Simulation summary

Task: estimate the r²SCAN result for kappa-aluminum oxide.
Answer: minimum principal piezoelectric strain coefficient for a field along the polar axis -2.0 pC/N, highest piezoelectric coupling k² for thickness-shear vibration 1.9 %, highest e31,f of a substrate-clamped film 0.68 C/m² and highest thin-film figure of merit for energy harvesting (e31,f²/ε) 4.5 GPa

Task: estimate the r²SCAN result for K3AgCl4 (space group R3m).
Answer: minimum principal piezoelectric strain coefficient for a field along the polar axis -4.3 pC/N, highest piezoelectric coupling k² for thickness-shear vibration 3.0 %, highest e31,f of a substrate-clamped film 0.17 C/m² and highest thin-film figure of merit for energy harvesting (e31,f²/ε) 0.7 GPa

Task: estimate the r²SCAN result for Ca13Mg8Te7O42 (space group R3).
Answer: minimum principal piezoelectric strain coefficient for a field along the polar axis -5.9 pC/N, highest piezoelectric coupling k² for thickness-shear vibration 16.3 %, highest e31,f of a substrate-clamped film 1.83 C/m² and highest thin-film figure of merit for energy harvesting (e31,f²/ε) 12.7 GPa

Q: What does PBEsol give for NaGeBr3 (space group R3c)?
A: The minimum principal piezoelectric strain coefficient for a field along the polar axis is 26.8 pC/N, the highest piezoelectric coupling k² for thickness-shear vibration is 34.7 %, the highest e31,f of a substrate-clamped film is 0.61 C/m² and the highest thin-film figure of merit for energy harvesting (e31,f²/ε) is 1.2 GPa.

Q: What does r²SCAN give for Cs2W3O9(TeO3) (space group P63)?
A: The minimum principal piezoelectric strain coefficient for a field along the polar axis is -4.1 pC/N, the highest piezoelectric coupling k² for thickness-shear vibration is 8.9 %, the highest e31,f of a substrate-clamped film is 0.76 C/m² and the highest thin-film figure of merit for energy harvesting (e31,f²/ε) is 5.4 GPa.

Q: What does r²SCAN give for CeZr2O6 (space group Pca21)?
A: The minimum principal piezoelectric strain coefficient for a field along the polar axis is 0.7 pC/N, the highest piezoelectric coupling k² for thickness-shear vibration is 3.8 %, the highest e31,f of a substrate-clamped film is 2.41 C/m² and the highest thin-film figure of merit for energy harvesting (e31,f²/ε) is 19.2 GPa.

Task: estimate the r²SCAN+rVV10 result for NaLi3I4 (space group Pca21).
Answer: minimum principal piezoelectric strain coefficient for a field along the polar axis -18.0 pC/N, highest piezoelectric coupling k² for thickness-shear vibration 18.6 %, highest e31,f of a substrate-clamped film 0.34 C/m² and highest thin-film figure of merit for energy harvesting (e31,f²/ε) 2.4 GPa

Task: estimate the PBEsol result for B4 magnesium sulfide.
Answer: minimum principal piezoelectric strain coefficient for a field along the polar axis -7.8 pC/N, highest piezoelectric coupling k² for thickness-shear vibration 12.7 %, highest e31,f of a substrate-clamped film 0.66 C/m² and highest thin-film figure of merit for energy harvesting (e31,f²/ε) 6.2 GPa

Task: estimate the r²SCAN result for RbNaSiO3 (space group P21).
Answer: minimum principal piezoelectric strain coefficient for a field along the polar axis -5.6 pC/N, largest shear component of the piezoelectric tensor d_ij 17.9 pC/N and highest piezoelectric coupling k² for thickness-shear vibration 7.0 %

Task: estimate the r²SCAN result for Li2CdOCl2 (space group Cmc21).
Answer: minimum principal piezoelectric strain coefficient for a field along the polar axis -15.4 pC/N, highest piezoelectric coupling k² for thickness-shear vibration 17.5 %, highest e31,f of a substrate-clamped film 0.72 C/m² and highest thin-film figure of merit for energy harvesting (e31,f²/ε) 7.9 GPa

Q: What does r²SCAN give for LiBe2BS4 (space group Pmn21)?
A: The minimum principal piezoelectric strain coefficient for a field along the polar axis is -0.2 pC/N, the highest piezoelectric coupling k² for thickness-shear vibration is 0.1 %, the highest e31,f of a substrate-clamped film is 0.08 C/m² and the highest thin-film figure of merit for energy harvesting (e31,f²/ε) is 0.1 GPa.

Task: estimate the r²SCAN result for kappa-gallium(III) oxide (space group Pna21).
Answer: minimum principal piezoelectric strain coefficient for a field along the polar axis -3.6 pC/N, highest piezoelectric coupling k² for thickness-shear vibration 7.4 %, highest e31,f of a substrate-clamped film 0.85 C/m² and highest thin-film figure of merit for energy harvesting (e31,f²/ε) 4.5 GPa